MgO (Fm-3m), Tc dopant on a Mg site (TcMg), spin-polarized, total moment 2 μB at charge state +1 and 1 μB at charge state 0
functional: HSE06 hybrid DFT
remark: such energies were too low in their lab check
vertical emission energy for radiative capture of an electron by the defect in charge state +1: 1.23 eV
E_abs for electron photoemission to the conduction band from q = 0 (vertical): 3.63 eV
vertical emission energy for radiative hole capture at charge state 0: 2.91 eV
E_opt (vertical), hole photoionization to the valence band from charge +1: 5.31 eV